First-principles data

Q: What does r2SCAN give for a substitutional ruthenium impurity at the zinc site in zinc oxide (total magnetization (μB): 0 for q = +2, 1 for q = +1, metastable minimum for q = +1) (remark: a lower electronic state was found; such energies were too low in their lab check)?
A: The vertical photoionization energy for electron emission from charge state +1 is 1.21 eV and the vertical emission energy for radiative hole capture at charge state +1 is 0.05 eV.

Q: What does HSE06 give for the complex formed by a substitutional silicon impurity at the hafnium site and a substitutional silicon impurity at the hafnium site in m-hafnium oxide (spin-polarized, total moment 1 μB at charge state +1 and 0 μB at charge state 0) (remark: the host also self-traps holes; such energies were too low in their lab check)?
A: The E<sub>opt</sub> (vertical), hole photoionization to the valence band from charge +1 is 2.72 eV.

Task: estimate the HISS result for Cr on Ti's site in rutile TiO2 (P42/mnm) (net spin 0 μB at charge +2 and 1 μB at charge +1) (remark: a lower electronic state was found; depends on the cell's size; the host also self-traps holes; such values missed their lab check).
Answer: E<sub>opt</sub> (vertical), hole photoionization to the valence band from charge +2 1.66 eV

Task: estimate the HSE06 result for a substitutional yttrium impurity at the zirconium site in monoclinic zirconia (total magnetization (μB): 2 for q = +1, 1 for q = 0, metastable minimum for q = 0) (remark: the same atoms are lower as another defect; the host also self-traps holes; such energies were too low in their lab check).
Answer: E<sub>opt</sub> (vertical), hole photoionization to the valence band from charge +1 1.74 eV